Calculated properties

In4PbTe7 (space group P-3m1) / DFT-LDA / D(E) averaged from about 0.4 eV below to about 0.4 eV above E_F: 0.359 states/eV per atom